First-principles data

Compound, Space group, Theory, Result
AlTaVO6, P4_2nm, r²SCAN+U shifted to the HSE06 gap, no(589 nm) 2.27; RI at 589 nm (along c) 2.33
La2Pt2Zn15, R-3m, DFT-r2SCAN, D(EF) with spin-orbit interaction 0.35 per eV per atom; cohesive energy with SOC 2.51 eV atom⁻¹